In<sub>7</sub>Si [R3m] by r²SCAN → net magnetic moment 0.00 μB/atom
O<sub>6</sub>Ru<sub>2</sub>Zr [P-31m] by r²SCAN → net magnetic moment 0.00 μB/atom
vacancy-ordered double perovskite I<sub>6</sub>Rb<sub>2</sub>Zr by r²SCAN+rVV10 → net magnetic moment 0.00 μB/atom
BaNNi [Pnma] by r²SCAN → net magnetic moment 0.00 μB/atom
AsLiSn [R-3m] by r²SCAN+rVV10 → net magnetic moment 0.00 μB/atom
C<sub>3</sub>Sb<sub>4</sub> [P-43m] by r²SCAN+rVV10 → net magnetic moment 0.00 μB/atom
Se<sub>7</sub>Sn<sub>3</sub> [P-1] by r²SCAN+rVV10 → net magnetic moment 0.00 μB/atom
In<sub>2</sub>Pt<sub>2</sub>Te<sub>5</sub> [P3m1] by r²SCAN+rVV10 → net magnetic moment 0.00 μB/atom